Crystal  Symmetry  Case  Method  Remark  Harmonic average of the effective mass of holes over crystal directions [m_e]
GaCrB2O6  R-3, No. 148  +1.5% axial strain in the [0001] direction  DFT (PBEsol)  doubtful  4.039